First-principles data

## clean molybdenum (110) surface, bis(tert-butylimido)bis(dimethylamido)molybdenum adsorbed on a full inhibitor layer of aniline (bound by aniline → C6H6N* + ½ H2; 2.6 per nm²), supercell area of 1.54 nm²
transition-state theory on rev-vdW-DF2//r2SCAN+rVV10 results
remark: not checked against measurements; with estimated vibrations
log10 of the rate constant of molecular desorption in s⁻¹ (150 °C): 11.9

## fluorine substituting for oxygen in amorphous InGaZnO4 generated with a cooling rate of 3 K/ps, mean value over the sites
DD-PBE0 results
remark: a learned potential made the glass; not checked against measurements
reaction energy of filling the O vacancy (negative if favourable) (from ½F2, charge 0 when empty and +1 when filled, Fermi level at the conduction band minimum): -4.03 eV
reaction energy of filling the O vacancy (negative if favourable) (from ½F2, charge +2 when empty and +1 when filled, Fermi level at the conduction band minimum): -5.09 eV

## *NiCl2 → *NiCl + *Cl on the Al/Ni-terminated NiAl(110) facet
r2SCAN+rVV10//rev-vdW-DF2 results
remark: this method puts whole depositions too far uphill
reaction energy (each species adsorbed separately): 0.11 eV

## amorphous SiO2 with 4.1 OH/nm², reaction O-[C3H9Si]* + AlMe3 → O-AlMe2* + [C3H9Si]Me (AlMe3 = trimethylaluminium) at a full inhibitor layer of (dimethylamino)trimethylsilane (bound by SiMe3(NMe2) + H* → SiC3H9* + C2H7N; 2.8 per nm²), 1.45 nm² supercell, gas pressure 10 Pa
transition-state theory on rev-vdW-DF2//r2SCAN+rVV10 results
remark: not checked against measurements; one patch of a glass that a learned potential made; the slab has a lower form; with estimated vibrations
log10 of the net rate per site in s⁻¹, ignoring competing reactions (150 °C): -18.9
log10 of the net rate per site in s⁻¹, ignoring competing reactions (250 °C): -15.9
log10 of the net rate per site in s⁻¹, ignoring competing reactions (350 °C): -13.9

## fluorinated β-Ga2O3(010) with 11.6×10¹⁴ F/cm², ligand transfer F* + AlCl(CH3)2 → CH3* + AlFCl(CH3), which hands CH3 to a top Ga atom (originally bonded to 3 F and 2 O), cell area 1.37 nm²
r2SCAN+rVV10 results
remark: the saddle covers only a later part of the step; the saddle may be that of another motion; the surface is metastable, as it has a lower form
zero-point correction to the activation barrier (from the start of the path): -0.01 eV
zero-point correction to the transition-state energy (relative to the separated reactants): 0.05 eV

## SbEt3 adsorbed on hydroxylated α-Al2O3(0001), with 15.3 bridging OH per nm², coverage 0.73 per nm², intact
RPBE-D3//r2SCAN+rVV10 results
remark: not checked against measurements
adsorption energy (negative if bound): -0.75 eV

## amorphous phase of In-Ga-Zn-O with 2:1:1 cation stoichiometry, O atom (of a hydroxyl; neighbours In at 2.13 Å (which has 4 O), In at 2.39 Å (6 O), In at 2.57 Å (6 O); H at 0.968 Å; 0.97 Å from the defect) at interstitial H (charge +1; as a hydroxyl; nearest metals In at 2.6 Å, In at 2.8 Å, In at 2.8 Å, In at 3.0 Å and Ga at 3.1 Å)
r²SCAN results
remark: not checked against measurements; a learned potential made the glass; without the cell's charged background, about 0.2 eV higher per unit of positive charge; with the core hole its sign may differ
initial-state O 1s binding-energy shift (relative to its element's mean in the defect-free film): 1.19 eV
initial-state O 1s binding-energy shift (relative to the same atom without the defect): 1.52 eV

## clean (110) surface of RuAl, C atom (bonded to H and 2 C) of intact adsorbed aniline, surface coverage 1.00 nm⁻²
PBEsol ΔSCF on r2SCAN+rVV10 geometries results
remark: its lab check passed, but had no case like this
core-level C 1s binding energy (from the Fermi level, calibrated to one measured line): 284.41 eV

## Si-terminated C54-TiSi2(111) surface with adsorbed cyclo[CH(SiH)CHCHCHCH]
r2SCAN+rVV10//rev-vdW-DF2 results
remark: the same calculation in rev-vdW-DF2 missed its lab check
formation energy (against SiH4(g), CH4(g) and H2(g)): 6.04 eV

## amorphous phase of In-Ga-Zn-O with 4:2:3 cation stoichiometry, O atom (bonded to 2 In and 1 Ga; 2.54 Å from the defect) at an O vacancy holding one H (charge -1; as H on metal; the missing O was bonded to 1 In, 1 Ga and 1 Zn; nearest metals Ga at 1.4 Å, In at 1.8 Å, Zn at 2.2 Å, In at 3.2 Å and Zn at 3.3 Å)
LAK on r2SCAN geometries results
remark: such values missed their lab check; a learned potential made the glass; it may ionize in a larger cell; metals trap two of the electrons, and in HSE06 such forms are almost never as stable as charge +1
quadrupole coupling C_Q of ¹⁷O: 5.59 MHz

## CCHCHC(ads) → CHCHC(ads) + C(ads) on Ru(10-11)
r2SCAN+rVV10//rev-vdW-DF2 results
remark: the same calculation in rev-vdW-DF2 missed its lab check
activation barrier from the adsorbed reactant: 1.45 eV

## indium gallium oxide (amorphous, 1 In per 1 Ga), O atom (bonded to 2 In and 2 Ga; 3.25 Å from the defect) at an O vacancy holding two H (charge +2; as one H on metal and a hydroxyl; the missing O was bonded to 1 In and 2 Ga; nearest metals In at 2.0 Å, Ga at 2.2 Å, Ga at 2.2 Å, Ga at 3.2 Å and In at 3.3 Å)
r²SCAN results
remark: not checked against measurements; a learned potential made the glass; the structure isn't a minimum in HSE06; without the cell's charged background, about 0.2 eV higher per unit of positive charge; with the core hole its sign may differ
initial-state O 1s binding-energy shift (relative to its element's mean in the defect-free film): 0.09 eV
initial-state O 1s binding-energy shift (relative to the same atom without the defect): -0.08 eV

## antipolar orthorhombic (Pbca) ZrO2 with C on 12.5% of the cation sites, stress-free, one quasi-random Zr28C4O64 cell
r2SCAN+rVV10 results
effective coordination number of C: 2.9
mean bond length of C: 1.285 Å
effective coordination number of Zr: 6.2
mean bond length of Zr: 2.128 Å
effective coordination number of O: 2.7
mean bond length of O: 1.961 Å

## the gas-phase reaction Ta(NtBu)(NEtMe)3 + H2 → Ta(NtBu)H(NEtMe)2 + HNEtMe
transition-state theory on ωB97M-V//PBE0-D3(BJ) results
remark: not checked against measurements
log10 of the rate per molecule in s⁻¹ under 100 Pa of the co-reactant (200 °C): -8.2
log10 of the rate per molecule in s⁻¹ under 100 Pa of the co-reactant (300 °C): -6.1
log10 of the rate per molecule in s⁻¹ under 100 Pa of the co-reactant (400 °C): -4.7

## cyclo[CH2CH2CH2CH2CH2]* on Ir(111)
detailed balance with unit sticking on rev-vdW-DF2 results
remark: this method missed its lab check on binding energies
log10 of the desorption rate constant in s⁻¹ (200 °C): 9.5
log10 of the desorption rate constant in s⁻¹ (300 °C): 10.6
log10 of the desorption rate constant in s⁻¹ (400 °C): 11.4

## NH2/NH-terminated amorphous Si3N4 (4.3 NH2/nm², 4.3 NH/nm²), reaction [C5H7O2]* + HfCp2Cl2 → Cl* + [C5H7O2]Hf(C5H5)2Cl (HfCp2Cl2 = dichlorobis(cyclopentadienyl)hafnium) at a full inhibitor layer of acetylacetone (enol) (bound by Hacac + NH2* → C5H7O2* + NH3; 3.4 per nm²), less one molecule per cell,, 1.16 nm² supercell, gas pressure 10 Pa
transition-state theory on HSE06-D3(BJ)//r2SCAN+rVV10 results
remark: not checked against measurements; a higher saddle may lie on the way; a spectator ligand has slipped on or left its metal; from a constrained structure, not a true saddle; its edge-sharing tetrahedra may be unusually reactive; one patch of a glass that a learned potential made; the slab has a lower form; with estimated vibrations
log10 of the net rate per site in s⁻¹, ignoring competing reactions (150 °C): -38.4
log10 of the net rate per site in s⁻¹, ignoring competing reactions (250 °C): -31.5
log10 of the net rate per site in s⁻¹, ignoring competing reactions (350 °C): -26.9